First-principles data

| Formula | Space group | System | Theory | Remark | Minimum eigenvalue of ΔPij = Pij(saddle) − ⟨Pij(ground state)⟩, averaged over orientations, P being the elastic dipole tensor (positive for expansion) [eV] | Intermediate principal value of the saddle-point elastic dipole tensor relative to the orientation-averaged ground state (positive = expansive) [eV] | Largest eigenvalue of ΔPij = Pij(saddle) − ⟨Pij(ground state)⟩ averaged over orientations (positive for lattice expansion) [eV] |
|---|---|---|---|---|---|---|---|
| sapphire (aluminum oxide) | - | F_{i} diffusion, path: the lowest for long-range travel, charge -1 | r²SCAN | not checked against measurements | -3.8 | 2.4 | 16.3 |
| zinc-blende silicon carbide | - | Al_{i} diffusion, path: the lowest for long-range travel, charge +3 | r²SCAN | not checked against measurements | -6.9 | 7.2 | 7.2 |
| fcc aluminum | - | aluminum vacancy hopping, path: a nearest-neighbour hop | GGA-PBEsol | this method missed its lab check | -0.1 | 0.5 | 4.6 |
| zinc-blende Si0.5Ge0.5 | F-43m | Sb_{i} diffusion, an ordered alloy, path: the lowest for long-range travel within one plane, charge -1 | r²SCAN | a rival form or path lies close; not checked against measurements | -6.0 | 0.2 | 9.4 |